Simulation summary

optB88-vdW on rev-vdW-DF2 geometries predicts that an ordered monolayer of the thiol C12H10S (R-SH → RS* + ½ H2, R = biphenyl-4-yl) on bare (110)-oriented molybdenum surface (grafting density 3.58 molecules/nm², 1 per simulation cell) (remark: not checked against measurements) has a ΔE_rxn per molecule (vs uncoated surface + gas, negative if favourable) of -3.41 eV.
rev-vdW-DF2 gives an ordered monolayer of the sulfonic acid C8H18O3S (R-SO3H → RSO3* + H*, R = octyl, H* on a surface anion) on clean α-Al2O3(0001) surface (grafting density 5.11 molecules/nm², 1 per simulation cell) (remark: not checked against measurements) a ΔE_rxn per molecule (vs uncoated surface + gas, negative if favourable) of -2.96 eV and a SAM formation energy per area vs the unfunctionalized surface and gas-phase precursor (favorable when negative) of -15.1 eV/nm².
optB88-vdW on rev-vdW-DF2 geometries gives an ordered monolayer of the carboxylic acid C13H10O2 (R-COOH → RCOO* + ½ H2, R = biphenyl-4-yl) on bare W(110) (4.04 molecules per nm², 2 per cell) (remark: not checked against measurements) a ΔE_rxn per molecule (vs uncoated surface + gas, negative if favourable) of -3.11 eV.
r2SCAN+rVV10 on rev-vdW-DF2 geometries gives an ordered monolayer of the silanetriol C8H20O3Si (O-H* + R-Si(OH)3 → O-Si(OH)2R* + H2O, R = octyl) on β-Si3N4(0001) surface with 6.0 OH/nm² and 6.0 NH/nm² (grafting density 2 molecules/nm², 1 per simulation cell) (remark: not checked against measurements; the silanes aren't cross-linked) a ΔE_rxn per molecule (vs uncoated surface + gas, negative if favourable) of -1.22 eV.
BEEF-vdW on rev-vdW-DF2 geometries predicts that an ordered monolayer of the thiol C2H6S (R-SH → RS* + ½ H2, R = ethyl) on bare (0001)-oriented cobalt surface (grafting density 3.81 molecules/nm², 1 per simulation cell) (remark: not checked against measurements) has a ΔE_rxn per molecule (vs uncoated surface + gas, negative if favourable) of -1.28 eV and a φ (uncoated substrate) of 5.13 eV.
BEEF-vdW on rev-vdW-DF2 geometries predicts that an ordered monolayer of the aminosilane C15H35NSi (O-H* + R-SiMe2(NMe2) → O-SiMe2R* + HNMe2, R = undecyl) on α-quartz SiO2(0001) with 9.7 geminal silanols per nm² (2.44 molecules per nm², 2 per cell) (remark: not checked against measurements) has a ΔE_rxn per molecule (vs uncoated surface + gas, negative if favourable) of -1.06 eV.
r2SCAN+rVV10 on rev-vdW-DF2 geometries gives an ordered monolayer of the alcohol C8H18O (R-OH → RO* + ½ H2, R = octyl) on bare (0001)-oriented ruthenium surface (grafting density 4.54 molecules/nm², 2 per simulation cell) (remark: not checked against measurements) a ΔE_rxn per molecule (vs uncoated surface + gas, negative if favourable) of -1.46 eV and a φ (uncoated substrate) of 5.16 eV.
rev-vdW-DF2 gives an ordered monolayer of the thiol C12H26S (R-SH → RS* + H*, R = dodecyl, H* on a surface anion) on bare rutile TiO2(110) (3.49 molecules per nm², 2 per cell) (remark: not checked against measurements; sensitive to the slab's thickness; protons moved, so the layer isn't quite the equation's product) a ΔE_rxn per molecule (vs uncoated surface + gas, negative if favourable) of -1.78 eV and a SAM formation energy per area vs the unfunctionalized surface and gas-phase precursor (favorable when negative) of -6.2 eV/nm².
BEEF-vdW on rev-vdW-DF2 geometries gives an ordered monolayer of the thiol C10H5F17S (R-SH → RS* + ½ H2, R = 1H,1H,2H,2H-perfluorodecyl) on bare (100) surface of TiN (grafting density 3.74 molecules/nm², 2 per simulation cell) (remark: not checked against measurements) a ΔE_rxn per molecule (vs uncoated surface + gas, negative if favourable) of -1.72 eV and a φ (uncoated substrate) of 3.14 eV.
rev-vdW-DF2 gives an ordered monolayer of the alkyne C12H5F17 (Si-H* + R-C≡CH → Si-CH=CHR*, R = 1H,1H,2H,2H-perfluorodecyl) on Si(111), with one H on each top Si atom (2.23 molecules per nm², 2 per cell) (remark: not checked against measurements) a ΔE_rxn per molecule (vs uncoated surface + gas, negative if favourable) of -2.64 eV and a SAM formation energy per area vs the unfunctionalized surface and gas-phase precursor (favorable when negative) of -5.9 eV/nm².
optB88-vdW on rev-vdW-DF2 geometries gives an ordered monolayer of the phosphonic acid C12H11O3P (R-PO(OH)2 → RPO3H* + ½ H2, R = biphenyl-4-yl) on bare Cu(100) (4.51 molecules per nm², 2 per cell) (remark: not checked against measurements) a ΔE_rxn per molecule (vs uncoated surface + gas, negative if favourable) of -2.71 eV.
optB88-vdW on rev-vdW-DF2 geometries gives an ordered monolayer of the sulfonic acid C10H5F17O3S (R-SO3H → RSO3* + H*, R = 1H,1H,2H,2H-perfluorodecyl, H* on a surface anion) on clean monoclinic WO3(001) (grafting density 1.84 molecules/nm², 1 per simulation cell) (remark: not checked against measurements; protons moved, so the layer isn't quite the equation's product) a ΔE_rxn per molecule (vs uncoated surface + gas, negative if favourable) of -2.55 eV.
optB88-vdW on rev-vdW-DF2 geometries gives an ordered monolayer of the thiol C12H10S (R-SH → RS* + ½ H2, R = biphenyl-4-yl) on bare (111)-oriented platinum surface (grafting density 5 molecules/nm², 2 per simulation cell) (remark: not checked against measurements) a ΔE_rxn per molecule (vs uncoated surface + gas, negative if favourable) of -1.86 eV.
BEEF-vdW on rev-vdW-DF2 geometries gives an ordered monolayer of the thiol C4H10S (R-SH → RS* + ½ H2, R = butyl) on bare (111)-oriented silver surface (grafting density 4.63 molecules/nm², 1 per simulation cell) (remark: not checked against measurements; without the metal adatoms that real thiolates bind) a ΔE_rxn per molecule (vs uncoated surface + gas, negative if favourable) of -0.50 eV.
BEEF-vdW on rev-vdW-DF2 geometries predicts that an ordered monolayer of the phosphonic acid C6H6F9O3P (R-PO(OH)2 → RPO3H* + H*, R = 1H,1H,2H,2H-perfluorohexyl, H* on a surface anion) on clean monoclinic HfO2(-111) (grafting density 3.44 molecules/nm², 3 per simulation cell) (remark: not checked against measurements) has a ΔE_rxn per molecule (vs uncoated surface + gas, negative if favourable) of -3.11 eV.
optB88-vdW on rev-vdW-DF2 geometries predicts that an ordered monolayer of the thiol C18H38S (R-SH → RS* + ½ H2, R = octadecyl) on bare Ir(111) (4.49 molecules per nm², 2 per cell) (remark: not checked against measurements; a thicker slab probably binds a little more strongly) has a ΔE_rxn per molecule (vs uncoated surface + gas, negative if favourable) of -3.72 eV.
r2SCAN+rVV10 on rev-vdW-DF2 geometries gives an ordered monolayer of the phosphonic acid C7H9O3P (R-PO(OH)2 → RPO3H* + H*, R = benzyl, H* on a surface anion) on bare Cu2O(111) (4.84 molecules per nm², 3 per cell) (remark: not checked against measurements; a non-stoichiometric surface may be more stable; not every molecule is bonded to the surface; protons moved, so the layer isn't quite the equation's product; includes a rearrangement of the surface) a ΔE_rxn per molecule (vs uncoated surface + gas, negative if favourable) of -2.39 eV.
optB88-vdW on rev-vdW-DF2 geometries gives an ordered monolayer of the carboxylic acid C19H38O2 (R-COOH → RCOO* + H*, R = octadecyl, H* on a surface anion) on bare monoclinic ZrO2(-111) (2.25 molecules per nm², 1 per cell) (remark: not checked against measurements) a ΔE_rxn per molecule (vs uncoated surface + gas, negative if favourable) of -4.41 eV.